Simulation summary

## AgCuAl$_2$ (Pmmm, orthorhombic)
HSEsol results
theoretical band gap E$_g$: 0.00 eV

## Ga$_2$NP (R3m, rhombohedral), (0001) biaxial strain, ε = +1.5%
DFT-LDA results
volume: 15.6 Å3/atom

## MgAl$_3$ (I4/mmm, tetragonal), in the VAl$_3$ lattice
r2SCAN meta-GGA results
density of states N(E) averaged over approximately E$_F$ ± 0.2 eV: 0.327 states/eV per atom
⟨v$_F$⟩: 13.25 10⁵ m/s

## Ta$_4$Zr$_2$C$_3$ (P31m, trigonal), in the Ta$_4$Nb$_2$C$_3$ lattice
TM results
density of states N(E) averaged over approximately E$_F$ ± 0.2 eV: 0.692 states/eV per atom

## Cd$_5$Se$_3$Te$_2$ (R3m, rhombohedral)
DFT (PBEsol) results
volume: 30.5 Å3/atom

## NiAgC$_4$N$_4$ (Cmcm, orthorhombic)
HSE06+D3(BJ) results
max. atomic spin moment m$_s$: 0.585 μB

## MnFe$_2$ (Cmcm, orthorhombic), (100) biaxial strain, ε = -2.4%
HSE06 hybrid DFT results
theoretical band gap E$_g$: 0.00 eV

## L11 PtCu (R$\bar{3}$m, rhombohedral)
WC results
theoretical band gap E$_g$: 0.00 eV

## AgAlSiO$_4$ (I$\bar{4}$, tetragonal)
r2SCAN meta-GGA results
C$_{33}$: 107.0 GPa
C$_{44}$: 39.25 GPa
ν (Hill average): 0.319
aggregate compressional wave velocity V$_P$: 5.627 km s⁻¹
transverse sound velocity v$_t$ of the polycrystalline aggregate: 2.904 km s⁻¹
Debye temperature from elastic wave velocities: 407.5 K

## SbInSe$_2$ (Cm, monoclinic)
PET-OMAD-S (machine-learned potential) results
formation enthalpy: -0.26 eV atom⁻¹

## LiAlSe2 (I4/mcm)
r2SCAN meta-GGA results
formation enthalpy: -1.12 eV atom⁻¹

## 4H-elemental silver, +1.2% uniaxial deformation along [11$\bar{2}$0]
DFT (PBEsol) results
lowest zone-center optical phonon frequency (negative if imaginary): 52.51 cm⁻¹

## ZrMnCoGe (F$\bar{4}$3m, cubic), +3% (001) biaxial strain, out-of-plane dimension fixed
HSE06 hybrid DFT results
remark: without LO-TO splitting
ω$_{max}$(Γ): 264 cm⁻¹

## Sc$_2$RuIr (P4/mmm, tetragonal)
HSE06 hybrid DFT results
theoretical band gap E$_g$: 0.00 eV

## In$_4$P$_2$AsSb (P3m1, trigonal), at 2 GPa
DFT (PBEsol) results
remark: without LO-TO splitting
ω$_{max}$(Γ): 323 cm⁻¹

## Cs$_2$SnBrI$_3$ (Immm, orthorhombic)
r2SCAN meta-GGA results
theoretical E$_g$^dir: 1.137 eV